GeSr₂Zn₃ (Pmm2, No. 25) | r2SCAN | E_form: -0.42 eV/atom
AgAlS₄Sn (Imma, No. 74) | r2SCAN+rVV10 | E_form: -0.73 eV/atom
CsSmTe₂ (P6₃/mmc, No. 194) | r2SCAN+rVV10 | E_form: -1.68 eV/atom
SrCdF4 (I41/a) | r2SCAN | E_form: -3.35 eV/atom
NiAu2GeO4 (P2/m) | r2SCAN+U | E_form: -1.08 eV/atom
K₄O₄Th (C2/m, No. 12) | r2SCAN | E_form: -2.24 eV/atom
LaNi₅Si₂ (Immm, No. 71) | r2SCAN | E_form: -0.53 eV/atom
GaNTi₃ (Pm-3m, No. 221) | r2SCAN | E_form: -1.06 eV/atom